DFT results

According to harmonic transition-state theory on RPBE//rev-vdW-DF2, the reaction Al(CH3)2* + PtF6* → Al(CH3)2F* + PtF5* on Pt(111) (remark: a bond is so stretched that an adsorbate may be little more than its pieces; only an estimate, as no saddle converged; a reactant or product has no intact minimum) has a log10 k_b (s⁻¹ per site, unit coverages) at 300 °C of 1.0.
According to rev-vdW-DF2, an ordered monolayer of the phosphonic acid C6H7O3P (R-PO(OH)2 → RPO3H* + H*, R = phenyl, H* on a surface anion) on bare α-Al2O3(1-102) (remark: this kind of calculation missed its lab check; at one density or more, protons moved, so the layer isn't quite the equation's product) has an optimal packing density in terms of energy per molecule, comparing 2.74 and 4.11 of 4.11 molecules/nm².
According to PBEsol on r2SCAN geometries, Y substituting for Ta in amorphous TaC (mean across local environments, one per site) (remark: not checked against measurements; a learned potential made the glass; some hops end in hardly any well; some hops differ from the host atom's; sites were chosen for an easy hop of the host's atom) has an excess activation energy of vacancy-mediated hopping over Ta's own (hop barrier difference less vacancy binding) of -1.73 eV.
According to HSE, Hf-site Zn near the a-HfO₂/a-InGaZn₄O₇ interface (2.5 Å deep in the a-HfO₂ layer measured from interface 1, bonded to 7 O) (remark: one site in one model; this method missed its lab check) has an a_iso (17O, atom with the most spin, q = +1) of -41.1 MHz.
According to r2SCAN on HSE06 geometries, the (N_O + Sn_Hf) complex in monoclinic hafnium dioxide (charge +2, spin 1/2, on the O site with 3 Hf at a mean 2.08 Å, about C1 symmetry, nucleus: Sn with 6 O at 2.01 to 2.21 Å, part of the defect, 3.15 Å from the atom with the most spin) (remark: the isotropic part lacks core polarization) has an isotropic ¹¹⁹Sn hyperfine coupling constant A_iso of -3.38 MHz and an anisotropic ¹¹⁹Sn hyperfine coupling constant b (A∥ = a + 2b) of -0.97 MHz.
According to LAK with a full core hole on r2SCAN geometries, a hydroxyl's O at interstitial H (charge +1) in amorphous indium gallium zinc oxide with an atomic ratio of In:Ga:Zn = 2:2:1 (remark: such values missed their lab check; a learned potential made the glass; some sites include a lasting rearrangement of the glass) has an O K-edge XAS centroid (528–548 eV, 1 eV broadening, calibrated to the measured ZnO peak, averaged over 33 sites) of 539.44 eV, a centroid energy E_c of the O K-edge X-ray absorption spectrum (integration window 528–548 eV, 1 eV broadening, measured ZnO peak as energy calibrant, smallest value for 33 sites) of 538.94 eV, an O K-edge XANES centroid energy (max. of 33 sites, range 528–548 eV, broadening 1 eV, calibrated to the expt. ZnO peak) of 540.22 eV, a 1-sigma spread of the intensity-weighted mean energy of the O K-edge absorption over 33 sites of 0.28 eV and an O K-edge XAS centroid (528–548 eV, 1 eV broadening, calibrated to the measured ZnO peak, averaged over the 3 O sites bonded to 2 Ga) of 539.75 eV.
At the r2SCAN with semicore states level, an O atom (bonded to 2 Ga and 2 Zn at 1.89 to 2.32 Å) in amorphous In-Ga-Zn oxide (In:Ga:Zn = 1:3:2) (defect-free, quenched sample 6) (remark: such values missed their lab check; a learned potential made the glass) shows a ¹⁷O quadrupolar coupling constant C_Q of 3.22 MHz.
According to GGA-PBEsol, P in place of Si at the MoSi₂(110) (tetragonal) / TaN(0001) (WC-type, Ta-terminated) coincidence interface (areal solute density 1/0.71 nm⁻², commensurate 4:9 surface cells, θ = 0.1°, ε(TaN) = 2.8%, 2.5%) (remark: the same calculation in r2SCAN missed its lab check; an idealized interface, with no sites tried inside the TaN; the conductor would break within itself first) has a solute-induced change in the work of separation per solute atom in the Rice-Wang model, solute on the TaN side after fracture (negative = embrittling) of -0.95 eV.
At the DD-RSH-CAM level, interstitial W in Al7BN8 (space group Cm) (an ordered alloy) (remark: a lower state may be missing; this method missed its lab check on levels) shows a zero-phonon line energy E_ZPL for capture of an electron by the defect with charge +1 of 3.02 eV, a Franck-Condon shift d_FC for capture of an electron by a center of charge +1 of 0.79 eV, an average vibrational quantum for electron capture by a centre of charge +1 of 103 meV, a lower limit of the Huang-Rhys parameter for electron capture at q = +1 of 7.7, a classical energy barrier to non-radiative electron capture by the defect in charge state +1 of 1.57 eV and a photoluminescence peak energy for radiative recombination of a conduction-band electron with the defect in charge state +1 of 2.23 eV.
At the harmonic transition-state theory on optB88-vdW//rev-vdW-DF2 level, the reaction CO* → C* + O* on Si-terminated NbSi2(10-12) precovered with 11.7 O per nm² (surface cell area 1.53 nm²) (remark: the same calculation in rev-vdW-DF2 missed its lab check on clean surfaces' barriers; the surface itself rearranges; the layer has a lower arrangement that the search missed; may include a further rebuilding of the surface) shows a log10 k_b (s⁻¹ per site, unit coverages) at 300 °C of 1.9.
According to PBEsol on r2SCAN geometries, La migration by the vacancy mechanism in PtAl2 (space group Fm-3m) (on Al's site, paired with a vacancy of Al) (remark: not checked against measurements; activation energies built on it missed their lab check) has a barrier to long-range 3D migration of 1.56 eV.
According to HSE06 ΔSCF on r2SCAN+rVV10 geometries, a Hf atom (in Cl3Hf; bonded to 3 Cl, and to 3 O of the surface) of reacted HfCl4 (split into Cl3Hf (on O and Y) and Cl (on Y)) on clean bixbyite Y₂O₃(111) surface (surface coverage 0.52 nm⁻²) (remark: not checked against measurements; other products may be lower; less sure for a transition metal in a compound) has a hafnium 4f7/2 core-electron binding energy shift (ΔCEBE) from Hf bonded to 4 Cl in gaseous HfCl₄ of -3.33 eV.
At the r²SCAN level, an O atom (bonded to 1 In and 3 Zn; 2.88 Å from the defect) at interstitial H (charge -1; as a hydroxyl; nearest metals Zn at 2.4 Å, Zn at 2.7 Å, Zn at 2.7 Å, In at 2.8 Å and In at 2.9 Å) in a-In-Zn-O (cation ratio In:Zn = 1:3) (remark: such values missed their lab check; a learned potential made the glass; it may ionize in a larger cell; metals trap two of the electrons, and in HSE06 such forms are almost never as stable as charge +1; includes a lasting rearrangement of the glass) shows a ¹⁷O quadrupolar coupling constant C_Q of -2.15 MHz and an EFG asymmetry parameter η of 0.81.
At the HSE06 on r2SCAN+rVV10 geometries level, As-doped wurtzite AlN (4.17% anion substitution) (unstrained Al₄₈N₄₆As₂ supercell) (remark: this method missed its lab check) shows a computed VBM–CBM gap (counting any defect levels) of 4.38 eV.
At the PBE0-D3(BJ)/SMD//B3LYP-D4 with no outer waters level, the aqueous conversion of [Zr(C5H8NO2)(OH)3(H2O)] (distorted octahedral, singlet, ligand bound by 1 amine N and 1 carboxyl O) to [Zr(C5H9NO2)(OH)4(H2O)] (octahedral, singlet, ligand bound by 1 carboxyl O, protonated at amine N) (balanced by liquid water; ligand, in any protonation state: L-prolinate) (remark: not checked against measurements) shows a standard Gibbs free energy change at 25 °C of 18.4 kJ/mol.
At the HSE06 on r2SCAN geometries level, an O atom (bonded to 2 In, 1 Ga and 1 Zn; 3.84 Å from the defect) at an O vacancy holding one H (charge +1; as H on metal; the missing O was bonded to 2 In and 1 Zn; nearest metals In at 2.1 Å, Zn at 2.5 Å, Zn at 2.6 Å, In at 2.7 Å and Zn at 3.2 Å) in amorphous indium gallium zinc oxide with an atomic ratio of In:Ga:Zn = 2:1:2 (remark: such values missed their lab check; a learned potential made the glass) shows a ¹⁷O quadrupolar coupling constant C_Q of -1.64 MHz.